TiNi2 [Fd-3m], uniaxially strained by +1.6% along [001] | EAM (force field) | strain-induced change in total energy 1.497 meV/atom | longitudinal stress in uniaxial tension (+) or compression (−) 2.242 GPa
Ba2SnPbO6 [C2/m], uniaxially strained by -1% along [100] | PBEsol+D3(BJ) | strain-induced change in total energy 0.819 meV/atom | longitudinal stress in uniaxial tension (+) or compression (−) -1.786 GPa
GaAl2P3 [P3m1], uniaxially strained by -0.8% along [0001] | GFN1-xTB (tight binding) | strain-induced change in total energy 0.455 meV/atom | longitudinal stress in uniaxial tension (+) or compression (−) -0.908 GPa
Al3InSe4 [Pm-3m], uniaxially strained by +0.8% along [110] | TM | strain-induced change in total energy 0.147 meV/atom | longitudinal stress in uniaxial tension (+) or compression (−) 0.233 GPa
SnGe [P3m1], biaxial ε_∥ = +1.5%, (11-20) plane | HISS | strain-induced change in total energy 6.220 meV/atom | half-trace of the in-plane stress tensor (compression negative) 2.309 GPa
HgZnSSe [P3m1], biaxial ε_∥ = +2%, (0001) plane | DFT (PBEsol) | strain-induced change in total energy 5.327 meV/atom | half-trace of the in-plane stress tensor (compression negative) 1.772 GPa
Al5P3BiSb [R3m], [1-100]–[0001] shear strain: +3.6% | PET-MAD-S 1.6 (machine-learned potential) | strain-induced change in total energy 2.875 meV/atom | shear stress component 1.075 GPa
ScGaN2 [R-3m], uniaxially strained by +2% along [0001] | WC | strain-induced change in total energy 5.135 meV/atom | longitudinal stress in uniaxial tension (+) or compression (−) 7.885 GPa